1. Zn2SiTe4 [I-42m]: HSE06 with spin-orbit coupling HSE06 band gap including spin-orbit coupling 1.67 eV, HSE06 spin-splitting energy ΔE at the VBM 0.000 meV, linear spin-splitting coefficient at the valence band maximum (HSE06) 0.13 eV Å, Rashba-like share of the spin pattern at the top of the valence band (HSE06 hybrid functional) 0.00 %, conduction-band-edge spin splitting calculated with HSE06 1 meV, coefficient of the k-linear term in the conduction-band-edge spin splitting calculated with HSE06 0.08 eV Å
2. La6O12Ta [R-3, #148], (0001) facet: DFT (r2SCAN) surface formation energy 0.70 J/m^2
3. AlGeS [R-3m, #166]: AFQMC on cohesion (against r2SCAN) change in cohesive energy on going from DFT to auxiliary-field QMC 0.10 eV per atom
4. Ge2Hf3 [P4/mbm, #127]: DFT (r2SCAN) magnetic moment per atom 0.00 μB per atom
5. LuFeB4 [Pbam], (211) surface: DFT (r2SCAN) surface formation energy 2.33 J/m^2
6. BFeSi [C2/m, #12], double counting: fixed, bands: pbesol, kelvin: 300: PBEsol+DMFT at 300 K with a fixed double counting smaller of the magnetic-ion shares of the valence and conduction band edge states in DMFT, taken as 0 when no gap exists or a wide band sets it 0.00 %
7. ClCo2Lu2 [P6_3/mmc, #194]: DFT (r2SCAN) average volume per atom 20.1 A^3/atom
8. Al2La2O7Sr [Cmmm, #65]: hybrid DFT (HSE06) magnetic moment per atom 0.00 μB per atom
9. LaO11Ta3Zr [C222_1, #20]: DFT (r2SCAN) magnetic moment per atom 0.00 μB per atom
10. monoclinic LiO2Y: hybrid DFT (HSE06) Young's modulus calculated with HSE06 136 GPa, G-modulus 52.4 GPa, bulk modulus (K) 114 GPa
11. ordered GaAs0.75P0.25 [P-43m, #215]: r2SCAN+rVV10, harmonic minimum optical phonon frequency at q = 0 (r2SCAN, imaginary given as negative) 83 1/cm, r2SCAN wavenumber of the highest optical mode at Γ excluding the non-analytical term 346 1/cm, lowest cell-doubling phonon frequency (r2SCAN, negative if imaginary) 64 1/cm, largest imaginary phonon frequency (r2SCAN, given as negative, 0 if none) 0 1/cm, phonon cutoff frequency from r2SCAN 361 1/cm, mode-averaged phonon frequency ω_avg from the r2SCAN meta-GGA 200 1/cm
12. BaO10Sc2Si3 [P2_1/m, #11]: DFT (r2SCAN) G-modulus 58 GPa, modulus of elasticity 150 GPa
13. BiIn2Se [P-3m1, #164], (11-20) facet: r2SCAN+rVV10 ionization potential 4.65 eV
14. KPt2S3 [R-3m, #166]: DFT (r2SCAN) calculated E_g 1.42 eV
15. K3NO3 [I4cm, #108]: diffusion Monte Carlo on cohesion (with LDA's fixed nodes) DMC cohesive energy 3.18 eV per atom
16. B2N3Th3 [Cmmm, #65]: the RPA on the volume (on r2SCAN's orbitals) RPA equilibrium volume 14.39 A^3/atom